r2SCAN with hybrid band edges run on a-Nb₀.₈P₀.₂O₂.₅/4H-SiC stack (remark: a learned potential made the glass) finished: ΔE_v (hole barrier) = 1.992 eV
r2SCAN+rVV10 run on PbSe (100) [Fm-3m] covered by BaCeO₃ (010) [Pnma] finished: work of separation (WoS) = 0.86 J/m^2, shortest nearest-neighbour distance across the interface = 2.43 Å, dipole potential step across the interface = -1.99 eV
r2SCAN+rVV10 with dielectric-dependent hybrid r2SCAN band edges run on film of CuInSe₂ (110) [I-42d] on AlInAs₂ (100) [P-4m2] [zincblende (110)] (remark: not checked against measurements) finished: VBO (CuInSe₂ − AlInAs₂) = -0.05 eV, CBO (CuInSe₂ − AlInAs₂) = -0.86 eV
r2SCAN+rVV10 with HSE06 band edges run on TiN (001)/Sb₂O₃ (100) (valentinite type) finished: Schottky barrier to the conduction band = -0.01 eV